First-principles data

MgLaScCd (F-43m), -1% uniaxial strain along [100]; r2SCAN+D3(BJ); volume: 26.0 Å³/atom
D022 TaNi3; PBEsol; energy of formation: -0.39 eV/atom
ZrPdAuSn (F-43m), same cell size and shape as ZrPdCuSn; r2SCAN (remark: without LO-TO splitting); top optical phonon: 175 cm-1
Gd2MnFe2 (Immm), at 7.5 GPa; PBEsol; longest distance from Gd to its first shell of neighbours: 3.223 Å; change in volume: -5.893 %
ZrTi5N6 (P4/mmm); r2SCAN; resistivity from phonons at 300 K (in the basal plane): 22.14 μΩ cm; resistivity from phonons at 300 K (along c): 48.88 μΩ cm; electron-phonon coupling constant λ: 0.837; electrons' mean free path at 300 K: 3.022 nm
HfTiSn2C4 (P3m1); optB86b-vdW; calculated band gap: 1.13 eV
CsLaSe2O8 (P-3m1); r2SCAN (remark: doubtful: two programs disagree under PBEsol); lowest optical phonon at the zone centre (negative if imaginary): -44.61 cm⁻¹
RbYIn2Cl6 (R3); PBEsol (remark: without LO-TO splitting); top optical phonon: 255 cm-1
Nb2VMo (C2); LDA; density of states within about 0.4 eV of the Fermi level: 1.095 states/eV per atom
CrAl2Ga2 (Fmmm); SevenNet-0 (machine-learned potential); energy of formation: -0.13 eV/atom
CsKRbIrH6 (F-43m); PBEsol; bulk modulus: 26 GPa
TaNbTi2C2 (P3m1); HSE06; calculated band gap: 0.00 eV